{"compound": "CaAg4Zn2", "space_group": "I4/mmm", "system": "(100) surface, 10.4 Å film", "method": "r²SCAN+rVV10", "work function [eV]": 4.06}
{"compound": "ordered Ta0.5Nb0.5Ru2Rh", "space_group": "Pmm2, No. 25", "system": "neutral Ru vacancy (site 1 of 4), 32 atoms per supercell, pure elements as reference", "method": "HSE06", "remark": "doubtful: it includes the strain energy of another functional's geometry", "defect formation enthalpy ΔHf [eV]": 2.90}
{"compound": "FeSnMgF6(100) slab", "space_group": "C2, No. 5", "system": "5.3 Å thick film", "method": "r²SCAN+rVV10", "remark": "doubtful: it includes the strain energy of another functional's geometry", "γ_surf [J m⁻²]": 0.47}
{"compound": "ordered Ta1.5Nb0.5CN(11-20) slab", "space_group": "P-6m2, No. 187", "system": "4.5 Å thick film", "method": "PBEsol", "γ_surf [J m⁻²]": 3.16}
{"compound": "HfZr2Ti5N8", "space_group": "R3m", "system": "C substituting for N (site 3 of 8), 4.17% C", "method": "PBEsol", "electronic DOS in a window of about ±0.4 eV centered on the Fermi energy [states/eV per atom]": 0.376}
{"compound": "Zn4Cd2SeTe5", "space_group": "P3m1, No. 156", "method": "MN12-SX", "theoretical largest spacing between adjacent energy levels near the Fermi level [eV]": 1.201, "theoretical E_gap (HOMO-LUMO) [eV]": 1.201}
{"compound": "Bi3InSSeTe4", "space_group": "Cm, No. 8", "method": "LDA", "remark": "doubtful: the gap is so narrow that the bands may be inverted", "hole effective mass (harmonic mean over directions) [m0]": 0.173}
{"compound": "Ir(0001) slab", "space_group": "P6_3/mmc, No. 194", "system": "11.1 Å thick film", "measured": "Ir (Fm-3m): work function = 5.67 eV (one particular crystal face)", "method": "WC", "work function [eV]": 5.69}